We ran HSE06 on r2SCAN+rVV10 geometries on polar orthorhombic (Pca21) ZrO2 ((101) film, -3% biaxial strain, lowest-barrier unconstrained switching path found, 32 f.u.) (remark: not checked against measurements) and found that its switching barrier is 10.9 meV per formula unit.